Calculated properties

Formula, Method, Remark, Distance to the closest Ti atom at the energetically most favorable site [Å], "Adsorption height at the most stable site, measured from the clean surface's topmost atom [Å]", "abs(ms) of the adatom from Hirshfeld partitioning, lowest-energy adsorption site [μ_B]"
Fe monomer on Ti(0001), DFT (PBEsol), the program warned about an electronic state; functionals disagree on its spin, 2.22, 1.44, 0.04